Calculations on an S atom (bonded to 4 W of the surface) of reacted COS (split into CO (on W) and S (on W)) on adsorbate-free W (110) facet (0.88 nm⁻² coverage) with r²SCAN+rVV10 (remark: other products may be lower) yield a distance from S to the nearest surface W atom of 2.39 Å, a maximum bond length r_max(S–W_surf) of 2.89 Å and a z − z(top heavy atom of the adsorbate-free surface) of 1.7 Å.